Computed values

r2SCAN with HSE06 band edges gives a substitutional Mg impurity at the Y site (MgY) in yttrium gallium garnet (Y3Ga5O12) (remark: further charges may be stable) a no. of unpaired e⁻ (charge 0) of 1 and a no. of unpaired e⁻ (charge -1) of 0.00.
r2SCAN meta-GGA gives a neutral S vacancy (VS) in Cu2ZnIn2S5 [Cm] (Wyckoff position 2a at (0.7, 0, 0.98), S-rich limit) a formation energy without structural relaxation of 3.42 eV and a total magnetic moment change ΔM of 0.0 Bohr magnetons.
HSE06 hybrid DFT predicts that an O–Fe defect pair (ON–FeGa) in wurtzite gallium(III) nitride has a (+1/0) CTL above the VBM of 1.94 eV and a donor ionization energy (+1/0) of 1.26 eV.
r2SCAN+rVV10 with HSE06 band edges predicts that a substitutional vanadium impurity at the Mg site in Mg2In2Se5 [P-3m1] has a (+2/+1) CTL above the VBM of 0.22 eV, a (+2/+1) CTL below the CBM of 1.22 eV, a (+1/0) CTL above the VBM of 1.02 eV and a donor ionization energy (+1/0) of 0.43 eV.
HSE06 hybrid DFT gives the indium(III) fluoride(01-15) surface [R-3c] (top layer half a layer of In, then F, from the bulk band edges) an E_vac − E_VBM of 12.40 eV.
r2SCAN+rVV10 with HSE06 band edges predicts that a substitutional Nd impurity at the Hg site (NdHg) in HgZnSe2 [I-42d] (growth conditions giving the lowest defect formation energy) has an energy of defect formation with the Fermi level at the gap centre of 1.06 eV.
r2SCAN meta-GGA gives YTa3N6 [P21/m] a mean atomic volume of 11.3 A^3/atom.
HSE06 hybrid DFT predicts that Al on Ti's site next to F on O's site in anatase TiO2 [I41/amd] has a binding energy of the complex (energy cost of separating the pair) for E_F at midgap of 0.24 eV, a binding energy of the complex (energy cost of separating the pair) for E_F at the CBM of 0.24 eV and a binding energy of the complex (energy cost of separating the pair) for neutral pair from neutral constituents of 3.14 eV.